Au2InAlS2Se2 in C2 by HSE → calculated bandgap energy 2.37 eV
hexagonal hafnium lead carbide in P63/mmc, -0.75% isotropic strain within the (0001) plane by HSE → calculated bandgap energy 0.00 eV
trigonal SnGe in P3m1, under biaxial strain of +1.5% in the (11-20) plane, other dimensions fixed by revTPSS → calculated bandgap energy 0.00 eV
rhombohedral Ca3LaY3O9 in R3 by GGA-PBEsol → calculated bandgap energy 3.97 eV
monoclinic Na2ScMnSe4 in P2/m by M06-SX → calculated bandgap energy 0.00 eV
rhombohedral CsNa2ScCl6 in R3 by GGA-PBEsol → calculated bandgap energy 4.02 eV
La2TeSeO6F2 in P1 by WC → calculated bandgap energy 4.01 eV
hexagonal Sc2Si in P-62m by r²SCAN → calculated bandgap energy 0.00 eV
trigonal Sr2GeSe3 in P-3m1 by r2SCAN0 → calculated bandgap energy 2.91 eV
cubic Ta3Ru in Pm-3n by HSE → calculated bandgap energy 0.00 eV
Sr4As2HBr in R-3m by HSE → calculated bandgap energy 2.14 eV
rhombohedral Hf3S3Se2Te in R3 by HSE06+D3(BJ) → calculated bandgap energy 0.87 eV
cubic NaMgSb in F-43m by r2SCAN+D3(BJ) → calculated bandgap energy 1.74 eV
orthorhombic magnesium metastannate in Pnma by GGA-PBEsol → calculated bandgap energy 2.25 eV; vs experiment: MgSnO3 (phase not stated): optical gap = 3.38 eV (film, direct allowed, spray-deposited from 1:1 Mg:Sn solution, annealed at 500 C, Tauc plot)
Hf2AlN in Immm by optB86b-vdW → calculated bandgap energy 0.00 eV
trigonal Sc3As2S in P-3m1 by HSE → calculated bandgap energy 0.00 eV
monoclinic Cu2MgSiSeTe3 in Cm by HSE → calculated bandgap energy 1.65 eV
orthorhombic MgIn3Sc4Ni2 in Amm2 by HSE12s → calculated bandgap energy 0.00 eV
orthorhombic Ca2CdCuGa6 in C222 by HSE → calculated bandgap energy 0.00 eV
SrBi2O6 in P-31m, +1.5% biaxial strain in the (10-10) plane by r²SCAN → calculated bandgap energy 1.75 eV; vs experiment: unstrained SrBi2O6 (P-31m): optical gap = 2.0 eV (diffuse reflectance)
monoclinic Li3PTeSe3 in Cm, +0.75% isotropic strain within the (100) plane by HSE → calculated bandgap energy 2.48 eV
tetragonal Ba2Au in I4/mmm by HSE → calculated bandgap energy 0.00 eV
TaTiMo2 in Cmmm by HISS → calculated bandgap energy 0.00 eV
monoclinic TiPt2Se5Te in Cm by r2SCAN+D3(BJ) → calculated bandgap energy 0.22 eV
orthorhombic YScIn2N4 in Pmm2, uniaxially strained by -3% along [001] by evGW0@r2SCAN → calculated bandgap energy 2.48 eV
tetragonal ZrGeSb in P4/nmm, +2% [001] uniaxial strain, lateral dimensions fixed by HISS → calculated bandgap energy 0.00 eV
trigonal TiTa2CN2 in P3m1, using the TiW2CN2 cell parameters by mBEEF → calculated bandgap energy 0.00 eV
rhombohedral YInS3 in R3c by r²SCAN → calculated bandgap energy 2.11 eV
cubic Rb2NaIrF6 in Fm-3m by DFT-LDA → calculated bandgap energy 2.26 eV
monoclinic Y2BiSbSe6 in Pm by MN15-L → calculated bandgap energy 0.89 eV
orthorhombic IrBiTe in Pca21 by DFT-LDA → calculated bandgap energy 0.39 eV
hexagonal Mg3CdO4 in P-6m2 by HSE → calculated bandgap energy 3.16 eV